Relaxed structures from a DFT study of Cl on O's site next to Nb on Zr's site in ZrO2 (P21/c); on the O site with 3 Zr at a mean 2.09 Å

They can include metastable forms, forms that only their symmetry keeps from distorting, and reference structures, such as a clean host or a free molecule. Many lattices were held, and may come from another functional. Learned potentials proposed many of the starting structures, and made any amorphous part.

A supercell with the defect (1 Cl, 1 Nb, 95 O and 47 Zr atoms, charge +1, net moment 1 μB), relaxed in HSE06:
144
Lattice="-4.2917 -10.4497 -5.2508 4.2917 -10.4497 5.2508 -11.1685 5.2249 5.2802" pbc="T T T"
Zr -3.366 -10.221 -3.731
O -4.952 -9.14 -2.772
O -4.498 -11.826 -2.497
O -4.529 -6.615 -2.519
O -2.633 -14.799 -1.82
O -7.774 -9.583 -1.85
O -2.637 -9.586 -1.823
O -2.808 -4.529 -1.743
Zr -6.053 -10.673 -1.533
Zr -6.103 -5.512 -1.526
Zr -3.808 -13.295 -1.073
Zr -8.981 -8.08 -1.091
Zr -3.819 -8.074 -1.098
O -2.088 -17.418 -0.819
O -7.241 -12.168 -0.809
O -2.095 -12.18 -0.792
O -7.267 -6.989 -0.786
O -2.073 -7.018 -0.809
O -12.428 -6.928 -0.769
O -0.172 -19.56 -0.147
O -5.382 -14.427 -0.113
O -0.233 -14.398 -0.105
O -10.547 -9.173 -0.101
O -5.385 -9.2 -0.125
O -0.22 -9.188 -0.118
O -10.549 -3.955 -0.098
O -5.534 -4.02 -0.066
O -0.236 -3.981 -0.087
O -4.92 -11.727 0.131
O -10.085 -6.497 0.144
O -4.926 -6.521 0.12
O -3.136 -3.468 0.697
O -3.064 -13.957 0.817
O -8.207 -8.742 0.81
O -3.06 -8.731 0.812
O -13.341 -3.48 0.838
O -8.25 -3.484 0.842
Zr -1.34 -18.069 1.091
Zr -6.485 -12.832 1.109
Zr -1.345 -12.844 1.096
Zr -11.648 -7.616 1.126
Zr -6.497 -7.625 1.116
Zr -1.333 -7.641 1.107
Zr -11.618 -2.384 1.142
Zr -6.535 -2.392 1.143
Zr -1.305 -2.455 1.178
Zr -4.265 -15.464 1.539
Zr 0.906 -15.463 1.545
Zr -4.243 -10.236 1.535
Zr 0.949 -10.219 1.494
Zr -4.258 -5.031 1.54
Zr 0.918 -5.023 1.523
Zr -4.245 0.191 1.517
Zr -9.396 -10.226 1.557
Zr -9.406 -5.014 1.555
O -2.559 -16.592 1.825
O -2.525 -11.332 1.828
O -7.679 -6.108 1.835
O -2.521 -6.105 1.81
O -7.699 -0.871 1.849
O -2.52 -0.933 1.752
O -7.685 -11.348 1.854
O -12.838 -6.112 1.857
O -0.748 -14.357 2.528
O -5.825 -14.327 2.516
O -10.966 -9.097 2.538
O -5.811 -9.105 2.519
O -0.626 -9.137 2.517
O -10.966 -3.878 2.539
O -5.811 -3.882 2.529
O -0.67 -3.894 2.518
O -5.81 1.333 2.512
O -5.347 -6.565 2.748
O -5.363 -1.34 2.749
O -5.365 -17.032 2.766
O -0.238 -11.909 2.774
O -10.5 -11.767 2.769
O -5.351 -11.792 2.763
O -10.513 -6.569 2.781
O -0.204 -6.583 2.753
O -10.526 -1.332 2.782
O -8.636 -14.768 3.434
O -3.517 -14.819 3.446
O -3.483 -9.571 3.44
O 1.701 -9.617 3.442
O -3.464 -4.318 3.391
O -8.643 -9.57 3.465
O -8.649 -4.348 3.472
O -8.643 0.917 3.45
Zr -6.925 -15.892 3.75
Zr -1.776 -10.698 3.73
Zr -6.899 -10.649 3.744
Zr -1.769 -5.466 3.733
Zr -6.926 -5.442 3.746
Zr -6.925 -0.201 3.732
Zr -12.069 -10.658 3.759
Zr -12.075 -5.448 3.759
Zr -12.127 -0.23 3.77
Cl 2.365 -12.534 3.912
Zr -4.672 -2.829 4.147
Nb 0.189 -13.447 4.166
Zr -4.687 -13.292 4.167
Zr -9.757 -13.21 4.18
Zr -9.825 -8.055 4.189
Zr -4.674 -8.059 4.164
Zr 0.48 -8.075 4.16
Zr -9.841 -2.82 4.173
Zr -9.842 2.404 4.179
O -8.086 -6.992 4.441
O -2.966 -12.195 4.466
O -8.08 -12.148 4.494
O -2.958 -6.952 4.456
O -8.112 -1.712 4.456
O -1.082 -9.223 5.141
O -6.234 -3.944 5.139
O -6.247 -9.164 5.158
O -0.641 -11.793 5.364
O -10.934 -11.697 5.4
O -5.776 -11.704 5.399
O -10.93 -6.486 5.414
O -5.763 -6.486 5.369
O -0.628 -6.525 5.378
O -10.951 -1.273 5.403
O -5.778 -1.252 5.376
O -11.026 3.995 5.401
O 1.248 -8.752 6.037
O -3.892 -3.502 6.03
O -9.094 -8.673 6.143
O -3.916 -8.722 6.064
O -9.101 -3.42 6.097
O -9.095 1.745 6.08
Zr -7.348 -2.348 6.334
Zr -7.349 -7.584 6.37
Zr -2.195 -7.631 6.364
Zr -5.125 -10.207 6.806
Zr -5.057 -5.005 6.754
O -8.4 -5.904 6.919
O -8.538 -11.309 7.097
O -3.368 -6.106 7.079
O -8.52 -0.853 7.087
O -6.617 -3.811 7.747
O -6.683 -9.083 7.794
O -6.163 -6.518 8.005
Zr -7.61 -5.192 8.89
